Calculated properties

* gaseous MoO2Cl(NEt2), name: chloro(diethylamido)dioxomolybdenum: r²SCAN-D4//ωB97X-D3(BJ) (remark: not checked against measurements; the ion is at best metastable) ionization energy (adiabatic) 8.60 eV
* gaseous GaH(SMe), name: hydrido(methanethiolato)gallium: ωB97M-V//ωB97X-D3(BJ) (remark: not checked against measurements) ionization energy (adiabatic) 6.83 eV
* gaseous Fe(C2Me2)(CO)3, name: (2-butyne)tricarbonyliron: ωB97M-V//ωB97X-D3(BJ) (remark: not checked against measurements; far from the other functionals; a ground state's spin is unsure) ionization energy (adiabatic) 6.65 eV
* gaseous GeCl3(NHMe2), name: trichloro(dimethylamine)germanium: ωB97M-V//ωB97X-D3(BJ) (remark: not checked against measurements) ionization energy (adiabatic) 6.12 eV
* gaseous cyclohexanone: r²SCAN-D4//ωB97X-D3(BJ) ionization energy (adiabatic) 8.63 eV
* gaseous Ga(tBu), name: (tert-butyl)gallium: B2GP-PLYP-D3(BJ)//ωB97X-D3(BJ) (remark: not checked against measurements) ionization energy (adiabatic) 6.78 eV
* gaseous RuF(CO)2, name: dicarbonylfluororuthenium: ωB97M-V//ωB97X-D3(BJ) (remark: not checked against measurements; a ground state's spin is unsure) ionization energy (adiabatic) 8.96 eV
* gaseous CClBrI2, name: bromochlorodiiodomethane: ωB97M-V//ωB97X-D3(BJ) (remark: not checked against measurements) adiabatic ionization energy (rearranged cation) 9.19 eV, EA (vertical) 1.02 eV, EA (adiabatic) 1.83 eV, first VDE of the corresponding monoanion 2.80 eV
* gaseous La(OMe), name: methoxolanthanum: B2GP-PLYP-D3(BJ)//ωB97X-D3(BJ) (remark: not checked against measurements) ionization energy (adiabatic) 5.38 eV
* gaseous SiHFClBr, name: bromochlorofluorosilane: r²SCAN-D4//ωB97X-D3(BJ) ionization energy (adiabatic) 10.77 eV
* gaseous MePO3H2, name: methylphosphonic acid: PBE0-D3(BJ)//ωB97X-D3(BJ) (remark: not checked against measurements) ionization energy (adiabatic) 10.00 eV
* gaseous TaCl4(SMe2), name: tetrachloro(dimethyl sulfide)tantalum: ωB97M-V//ωB97X-D3(BJ) (remark: not checked against measurements) ionization energy (adiabatic) 6.76 eV
* gaseous LaCl3, name: lanthanum trichloride: CCSD(T)//ωB97X-D3(BJ) (remark: not checked against measurements) ionization energy (adiabatic) 10.20 eV, EA (vertical) 1.41 eV, EA (adiabatic) 1.49 eV, first VDE of the corresponding monoanion 1.62 eV
* gaseous In(MeCp), name: (methylcyclopentadienyl)indium: ωB97M-V//ωB97X-D3(BJ) (remark: not checked against measurements; a structure keeps a stray imaginary mode) ionization energy (adiabatic) 7.49 eV
* gaseous VCl3(NHMe), name: trichloro(methylamido)vanadium: B2GP-PLYP-D3(BJ)//ωB97X-D3(BJ) (remark: not checked against measurements; the double hybrid and the other functionals disagree; spin-contaminated; the ion is at best metastable) ionization energy (adiabatic) 7.09 eV
* gaseous ReO3(OMe), name: methoxotrioxorhenium: B2GP-PLYP-D3(BJ)//ωB97X-D3(BJ) (remark: not checked against measurements) ionization energy (adiabatic) 11.40 eV, EA (vertical) 0.38 eV, EA (adiabatic) 1.17 eV, first VDE of the corresponding monoanion 1.69 eV
* gaseous PH2(iPr), name: isopropylphosphine: r²SCAN-D4//ωB97X-D3(BJ) (remark: not checked against measurements) ionization energy (adiabatic) 8.46 eV
* gaseous CH3CH2CH2CH2NH: ωB97M-V//ωB97X-D3(BJ) (remark: not checked against measurements) adiabatic ionization energy (rearranged cation) 5.12 eV
* gaseous NiCl2(NCMe), name: (acetonitrile)dichloronickel: B2GP-PLYP-D3(BJ)//ωB97X-D3(BJ) (remark: not checked against measurements) ionization energy (adiabatic) 9.48 eV, EA (vertical) 2.31 eV, adiabatic electron affinity (anion is a weakly bound complex of fragments) 2.91 eV, vertical detachment energy of the anion (weakly bound fragments) 4.01 eV
* gaseous IrCl3, name: iridium trichloride: ωB97M-V//ωB97X-D3(BJ) (remark: not checked against measurements; a ground state's spin is unsure) ionization energy (adiabatic) 9.59 eV, EA (adiabatic) 3.55 eV, first VDE of the corresponding monoanion 3.72 eV
* gaseous AlF2(SMe2), name: (dimethyl sulfide)difluoroaluminium: ωB97M-V//ωB97X-D3(BJ) (remark: not checked against measurements) ionization energy (adiabatic) 6.01 eV
* gaseous RuMeCl2, name: dichloro(methyl)ruthenium: PBE0-D3(BJ)//ωB97X-D3(BJ) (remark: not checked against measurements; a ground state's spin is unsure) ionization energy (adiabatic) 9.08 eV
* gaseous CH2CHCFCF: ωB97M-V//ωB97X-D3(BJ) (remark: not checked against measurements) adiabatic ionization energy (rearranged cation) 6.79 eV
* gaseous NiCl2(AsH3), name: (arsine)dichloronickel: B2GP-PLYP-D3(BJ)//ωB97X-D3(BJ) (remark: not checked against measurements; spin-contaminated) ionization energy (adiabatic) 9.40 eV
* gaseous Al(CF3)3, name: tris(trifluoromethyl)aluminium: ωB97M-V//ωB97X-D3(BJ) (remark: not checked against measurements) IE_ad (cation made up of loosely associated fragments) 7.99 eV, EA (vertical) 1.29 eV, EA (adiabatic) 2.23 eV, first VDE of the corresponding monoanion 3.24 eV
* gaseous PH2F, name: fluorophosphine: ωB97M-V//ωB97X-D3(BJ) (remark: not checked against measurements) ionization energy (adiabatic) 9.99 eV
* gaseous AlMe2(SMe2), name: (dimethyl sulfide)dimethylaluminium: ωB97M-V//ωB97X-D3(BJ) (remark: not checked against measurements) ionization energy (adiabatic) 4.74 eV
* gaseous SiF3, name: silicon trifluoride: B2GP-PLYP-D3(BJ)//ωB97X-D3(BJ) ionization energy (adiabatic) 9.11 eV, EA (adiabatic) 2.31 eV
* gaseous Ru(OMe)3, name: trimethoxoruthenium: ωB97M-V//ωB97X-D3(BJ) (remark: not checked against measurements) ionization energy (adiabatic) 7.75 eV, EA (vertical) 0.79 eV
* gaseous Mo(CO)5(PMe3), name: pentacarbonyl(trimethylphosphine)molybdenum: ωB97M-V//ωB97X-D3(BJ) (remark: not checked against measurements; far from the other functionals) ionization energy (adiabatic) 7.12 eV
* gaseous AsCl(NHtBu), name: (tert-butylamido)chloroarsenic: ωB97M-V//ωB97X-D3(BJ) (remark: not checked against measurements) ionization energy (adiabatic) 6.76 eV
* gaseous ZrS, name: zirconium monosulfide: CCSD(T)//ωB97X-D3(BJ) (remark: not checked against measurements; a ground state's spin is unsure) ionization energy (adiabatic) 6.94 eV, EA (vertical) 1.41 eV, EA (adiabatic) 1.52 eV